Formula; Symmetry; System; Theory; Remark; Result
rutile SnO2; P42/mnm; Ir on Sn's site, net spin 1 μB at charge +2 and 2 μB at charge +1; r²SCAN; "one charge would lose its carrier to a band; this method missed its lab check"; "transition level above valence band (+2/+1) -0.19 eV; transition level below conduction band (+2/+1) 1.97 eV"
NH2 on Rh(111) with 1.3 hfac nm⁻² preadsorbed; -; 1.57 nm² cell, hfac: hexafluoroacetylacetonate; rev-vdW-DF2; "this method missed its lab check on clean surfaces; the clean surface's cell may differ in width"; change in adsorption energy from the clean surface (positive if weaker) -0.23 eV
4H-SiC; P63mc; Ge on Si's site next to interstitial F, 4H polytype, charge -1, on the Si site with 4 C at 1.88 to 1.89 Å, atom: Ge with 4 C at 1.96 to 1.98 Å, part of the defect; r²SCAN; -; Bader charge of Ge (ground state) 1.49 e
gas-phase oxidative addition WCp2 + PH3 → WH(PH2)Cp2; -; -; ωB97X-D3(BJ); -; "P-H distance (broken bond, in the product) 2.68 Å; P-H Mayer bond order (broken bond, in the product) 0.00; W-P distance (new bond in the product) 2.52 Å; W-P Mayer bond order (new bond in the product) 0.98; W-H distance (new bond in the product) 1.70 Å; W-H Mayer bond order (new bond in the product) 0.88"